V5S4 (I4/m), (100) surface, ending in S over V by DFT (r2SCAN) → surface energy 1.11 J/m2
Cu3PSe4 (I-42m, tetragonal) by r2SCAN with HSE06 band edges → p type limit above valence band -1.01 eV, n type limit below conduction band 0.50 eV